1. orthorhombic PdNiGeSi [Pmn2₁], (010) slab, t_film = 10.9 Å: r2SCAN specific surface energy 1.50 J/m²
2. B33 ZrNi [Cmcm], (001) surface, 10.2 Å film: PBE N(E) within ~0.2 eV of E_F 0.901 states/eV per atom
3. 3C-SiC [F-43m], In substituting for Si, 1 in 27: HSE03 calculated maximum bandgap in the neighbourhood of the Fermi energy 1.679 eV, calculated electronic gap between occupied and empty levels 0.000 eV [measured: undoped SiC (3C, F-43m): band gap 2.36 eV (approximate)]
4. wurtzite indium mononitride [P6₃mc], (101̄0) slab, t_film = 9.2 Å: PBEsol E_vac − E_CBM 4.85 eV [measured: InN (P63mc): electron affinity 5.8 eV (approximate)]
5. cubic trilithium antimonide (Li₃Sb) [Pm3̄m], neutral antisite Li on the Sb sublattice, calculated in a cell of 32 atoms: PBEsol N(E) within ~0.4 eV of E_F 0.296 states/eV per atom
6. cubic metallic silver (Ag) [Fm3̄m], neutral vacancy, calculated in a cell of 27 atoms: PBEsol average outward breathing displacement of the defect's nearest neighbours -0.030 Å, greatest distance moved by any host atom 0.030 Å
7. scheelite-type silver(I) perrhenate, (001) slab, t_film = 11.6 Å: PBE mean nearest-neighbour distance 1.875 Å, distance between the top and bottom atomic planes of the slab 10.80 Å, minimum atomic pair distance r_min 1.730 Å
8. InGaN2 [P3m1]: PET-OMat-S (machine-learned potential) shear modulus (VRH average) 77.00 GPa, modulus of elasticity (Hill average) 194.5 GPa, C11 241.6 GPa, C12 86.82 GPa, C13 72.45 GPa, C33 285.6 GPa
9. rhombohedral cadmium tin diarsenide (CdSnAs₂) [R3̄m], (112̄0) slab, t_film = 8.0 Å: PBEsol N(E) within ~0.2 eV of E_F 0.457 states/eV per atom
10. layered Li₂MnO₃, neutral Li monovacancy (site 3 of 3), calculated in a cell of 36 atoms: BLYP (remark: doubtful) net magnetic moment of the simulation cell (spin only) 0.385 μB, largest local magnetic moment (spin contribution) 2.247 μB
11. cubic Hf₃SnO₈ [P4̄3m], neutral native O interstitial, 24-atom supercell, referenced to the pure elements: PBE (remark: doubtful) ΔE_f 1.81 eV
12. BaSrF4 [P4/nmm], (100) surface, 4.2 Å film: PBE ionisation energy 6.82 eV
13. ordered BiSbS₁.₅Te₁.₅, two-dimensional structure: HSE03 (remark: doubtful) E_vac − E_CBM 5.10 eV
14. tetragonal TiMoN [I4̄m2], C substituting for N (next to 2 Mo and 4 Ti), 10% C-doped, under +0.8% (001) epitaxial strain: RPBE N(E) within ~0.4 eV of E_F 0.667 states/eV per atom
15. Ni₃Pd, thin (111)-oriented layer, thickness of about 8 Å, with substitution of the outermost Ni by Au: PBE mean nearest-neighbour distance 2.518 Å, vertical height h between the lowest and highest atoms 7.667 Å, substituent–host NN distance in the slab 2.716 Å
16. monoclinic SnPb₄S₃Te₂ [Cm], neutral Pb monovacancy (site 2 of 4), calculated in a cell of 30 atoms: rev-vdW-DF2 net magnetic moment of the simulation cell (spin only) 0.003 μB, largest local magnetic moment (spin contribution) 0.000 μB
17. rock-salt zirconium(III) nitride, neutral Zr monovacancy, calculated in a cell of 54 atoms: PBEsol N(E) within ~0.4 eV of E_F 0.278 states/eV per atom
18. tetragonal SrNi₂Ge₂ [I4/mmm]: PBE N(E) within ~0.2 eV of E_F 0.664 states/eV per atom
19. Ti2N2O [Cc], (010) surface, 10.3 Å film: PBE E_vac − E_CBM 4.64 eV
20. α-quartz BeF2 [P3121], O substituting for F, 16.7% O: r2SCAN net magnetic moment of the simulation cell (spin only) 1 μB, largest local magnetic moment (spin contribution) 0.748 μB
21. trigonal CoAl₂ [P3̄m1], (112̄0) slab, t_film = 6.9 Å: PBEsol net magnetization 0.28 μB/atom
22. t-hafnium dioxide: HSE06@PBE calculated band gap 6.44 eV [measured: HfO2 (phase not stated): band gap 5.8 eV (approximate value)]
23. tetragonal PbSnO₂ [P4mm], two-dimensional structure, 2-layer: rev-vdW-DF2 calculated band gap 1.09 eV
24. W₂MoTe₃SSe₂, two-dimensional structure: WC average electron effective mass 0.45 m₀